r2SCAN with semicore states predicts that a Ga atom (bonded to 4 O at 1.83 to 1.88 Å) in InGaZnO4 (amorphous, low density, 4.75 g/cm³) (defect-free, quenched sample 8) (remark: such values missed their lab check; a learned potential made the glass) has a quadrupole coupling C_Q of ⁷¹Ga of -12.6 MHz.